crystal, space group, functional, result, measured
Hg2Au3Sc3S8, R-3m, r2SCAN+rVV10, formation enthalpy -1.01 eV atom⁻¹, -
NiO(OH), Pmn21, r2SCAN, largest atomic magnetic moment 0.96 μ_B; saturation magnetization 0.40 T; energetic preference for ferromagnetism over the lowest-lying alternative ordering 45 meV per magnetic atom, -
KYS2, R-3m, r2SCAN, magnetic moment per atom 0.00 Bohr magnetons per atom, -
LiTi2Mn2Al, C2/m, r2SCAN, magnetic moment per atom 0.58 Bohr magnetons per atom, -
KTl4Te3, I4/mcm, "the learned potential PET-MAD, at its own relaxed structure and not DFT's", volume of the structure optimised with an ML potential alone 33.74 Å³ per atom; energy of formation from structural optimisation using only a machine-learning force field -0.537 eV atom⁻¹; energy above hull after MLIP-only relaxation 21 meV/atom, -
Fr2PoSe4, Cmcm, r2SCAN+rVV10, magnetic moment per atom 0.00 Bohr magnetons per atom, -
Sc2(CN2)3, C2/m, r2SCAN+D4, formation enthalpy -0.89 eV atom⁻¹, -
CsRbPb2F6, Pmc21, r2SCAN+rVV10, magnetic moment per atom 0.00 Bohr magnetons per atom, -
LuFeCo, P4122, r2SCAN, volume per atom 15.3 Å³ per atom, -
RbBiF4, P-3m1, HSE06, volume per atom 18.6 Å³ per atom, -
Te3Cl2, P21/c, HSE06, calculated bandgap 1.40 eV, "optical gap 1.52 eV (single crystal, 300 K, allowed transition, optical absorption)"
Li3NiCoMnO6, C2, a test of r2SCAN+U's magnetic order (no splitting calculated), average altermagnetic spin splitting (HSE06) 0.000 eV, -
Mg2ScAlSe5, P3m1, HSE06, calculated bandgap 2.57 eV, -
Zr2NCl2, P-3m1, r2SCAN+rVV10, formation enthalpy -2.04 eV atom⁻¹, -
Li2NbO2F, P63/mmc, r2SCAN, density ρ 4.81 g cm⁻³; energy above the convex hull of competing phases 3 meV/atom; cohesive energy per atom 5.48 eV atom⁻¹, -
Cs2K2BeP2, R-3m, HSE06, calculated smallest valence-to-conduction band separation at the same k-point 1.84 eV, -